* SrCaAuAl [Amm2], neutral Ca vacancy, 24-atom cell: PBEsol near-Fermi-level density of states (DOS, window half-width ≈ 0.4 eV) 0.755 states/eV per atom
* NbCrN [No. 129], B_{N}, 1-in-8 replacement: r2SCAN+SOC energy of substitution 2.26 eV
* ordered HgS0.4Te0.6 [No. 22], I_{Te} (site 1 of 2), 1-in-9 replacement: r2SCAN+D3(BJ) energy of substitution -0.02 eV
* PtTe [No. 166], Cr_{Pt}, 1-in-14 replacement: OFR2 (remark: doubtful: it includes the strain energy of another functional's geometry) energy of substitution 0.98 eV
* Nb2GaC MAX phase [No. 194], Zn_{Ga}, 1-in-8 replacement: TM near-Fermi-level density of states (DOS, window half-width ≈ 0.4 eV) 0.398 states/eV per atom
* Cu2O3 [No. 43], (110)-oriented surface, 14.9 Å thick film: r2SCAN electron affinity (EA) 7.20 eV
* Lu2Cu2SrPbSe6 [Amm2]: PBEsol Hill-averaged shear modulus GH 16.23 GPa, VRH-averaged elastic modulus E 44.42 GPa, highest zone-center phonon frequency of the computed cell 189.1 1/cm, mixing energy relative to LuCuPbSe3 and LuCuSrSe3 in the Cmcm structure -0.457 meV atom⁻¹, Poisson's ratio (Voigt–Reuss–Hill average) 0.368, longitudinal wave velocity of the polycrystalline aggregate 3.204 km/s
* ordered SnS0.5Se1.5 [No. 8]: r2SCAN+rVV10 (remark: doubtful: it includes the strain energy of another functional's geometry) formation enthalpy -0.48 eV/atom
* Zr4SeS [C2/m]: OFR2 (remark: doubtful: the average over energy may be far from the value at the Fermi level itself, and can even change the other way) near-Fermi-level density of states (DOS, window half-width ≈ 0.4 eV) 0.597 states/eV per atom
* YNi2CuGa4 [No. 166]: SevenNet-l3i5 (machine-learned potential) Hill-averaged shear modulus GH 21.69 GPa, VRH-averaged elastic modulus E 61.02 GPa, c11 166.5 GPa, c12 95.36 GPa, c13 80.01 GPa, c33 143.1 GPa
* AuCu3Al2 [No. 141], (001)-oriented surface, 11.5 Å thick film: r2SCAN (remark: doubtful) near-Fermi-level density of states (DOS, window half-width ≈ 0.2 eV) 0.374 states/eV per atom
* CoAg3C6N6 [No. 162], N_{C}[0], 32 atoms/cell: PBEsol calculated energy separation between the highest filled and lowest empty states 0.607 eV
* YPd6Al [P4/mmm], neutral H interstitial, 32-atom cell: N12 near-Fermi-level density of states (DOS, window half-width ≈ 0.4 eV) 0.582 states/eV per atom
* ZrNiSi [No. 62], P_{i}[0], 24 atoms/cell: AM05 near-Fermi-level density of states (DOS, window half-width ≈ 0.4 eV) 0.500 states/eV per atom
* Zn3Al2Sn3N8 [P-4], neutral Al vacancy (site 2 of 2), 32-atom cell: HSE06 (remark: doubtful: the cell, or its vacuum, may be too small for this result) calculated max. energy gap near EF 1.210 eV, calculated energy separation between the highest filled and lowest empty states 0.000 eV
* TlCdZrF7 [No. 63], Tl_{Zr}[0], 40 atoms/cell: HSE06 calculated max. energy gap near EF 3.930 eV, calculated energy separation between the highest filled and lowest empty states 0.392 eV, net spin magnetization integrated over the cell 1 μB, largest local magnetic moment (spin contribution) 0.231 μB
* SrRuSn3 [I4mm]: PET-OMat-S (machine-learned potential) formation enthalpy -0.35 eV/atom
* ordered HfS0.4Se1.2Te0.4 [No. 156], O_{i}[0], 45 atoms/cell: r2SCAN+D3(BJ) near-Fermi-level density of states (DOS, window half-width ≈ 0.4 eV) 0.169 states/eV per atom
* Hf2CoAu [No. 11], (010)-oriented surface, 4.2 Å thick film: HSEsol calculated Eg 0.00 eV
* CaNi2P2O8 [No. 148], V_{Ca}[0], 52 atoms/cell: WC (remark: doubtful: the moment doesn't fit the electron count, so bands are partly filled on this k-mesh) net spin magnetization integrated over the cell 1.791 μB, largest local magnetic moment (spin contribution) 1.646 μB
* CaCo4As2, slab model of the (100) surface, around 14 Å in thickness, indices relative to the ordered structure's axes: PBEsol+DMFT largest long-lived d-shell local moment in the paramagnetic state 0.855 μB, largest instantaneous d-electron local moment 1.582 μB, quasiparticle mass renormalization 1.804
* Ru2AuAl3 [No. 123], (110)-oriented surface, 10.9 Å thick film: LDA workfunction 5.02 eV
* Au3In5Sb [No. 44]: r2SCAN near-Fermi-level density of states (DOS, window half-width ≈ 0.2 eV) 0.299 states/eV per atom
* LiMnF4 [No. 14], (010)-oriented surface, 9.3 Å thick film: HSEsol largest local magnetic moment (spin contribution) 3.450 μB
* LiSr2RuO6 [I4/m], (100) surface, 8.2 Å film: HSE06 (remark: doubtful: it includes the strain energy of another functional's geometry) surface energy σ 0.42 J/m²
* Si3C2Ge [P-4m2], neutral F interstitial, 48-atom cell: LDA near-Fermi-level density of states (DOS, window half-width ≈ 0.4 eV) 0.164 states/eV per atom
* Cs2WBr6 [No. 225], (111)-oriented surface, 12.2 Å thick film: r2SCAN near-Fermi-level density of states (DOS, window half-width ≈ 0.2 eV) 1.458 states/eV per atom
* HfSeTe [No. 12], isolated sheet, 1-layer: HSE06+D3(BJ) calculated smallest direct gap 0.723 eV
* Hf2Ti2N3 [No. 12], (001)-oriented surface, 5.1 Å thick film: PBEsol surface energy σ 2.32 J/m²
* La2CdAs4 [No. 115]: PBEsol near-Fermi-level density of states (DOS, window half-width ≈ 0.4 eV) 0.253 states/eV per atom
* TiMo2 [No. 164], (11-20)-oriented surface, 8.8 Å thick film: HSE03 (remark: doubtful: it includes the strain energy of another functional's geometry) surface energy σ 2.71 J/m²
* ordered Hf0.5Ti1.5P [No. 107]: r2SCAN near-Fermi-level density of states (DOS, window half-width ≈ 0.4 eV) 0.554 states/eV per atom